Calculated properties

We ran r2SCAN+rVV10 on BaLaAuTe2S (Cmcm) and found that its abs(C_Q) for La is 21.3 MHz, its frequency of the uppermost La NQR line is 4.54 MHz, its EFG V_zz (Te) is 27.9 ×10²¹ V/m², its Te-site field-gradient asymmetry parameter is 0.11, its EFG V_zz (S) is 8.36 ×10²¹ V/m² and its S-site field-gradient asymmetry parameter is 0.77.
We ran DFT-r2SCAN on Y4MgRu2Zn (R-3m) and found that its mean imaginary part of the interband dielectric function from 800 to 2500 nm is 27.
We ran r2SCAN+rVV10 on C16H8F4N2S2 (P2_1/c) and found that its E_f is -0.18 eV atom⁻¹.
When TiPdCuAu (I-4m2) is calculated with DFT-r2SCAN, the bulk resistivity times mean free path along the axis where the product is largest is 37.7 ×10⁻¹⁶ Ω m² and the current spin polarization is -3 %.